First-principles data

1. zinc-blende ZnSe (F-43m): r2SCAN+rVV10 pressure derivative of the average refractive index (dn/dP) -2.91 10⁻³ per GPa, maximum stress-optic constant C 22.01 per TPa, maximum acousto-optic figure of merit M2 for longitudinal waves 6.08 10⁻¹⁵ s³/kg, largest Brillouin scattering figure of merit n⁷p²/ρv 21.6 10⁻⁹ m² s/kg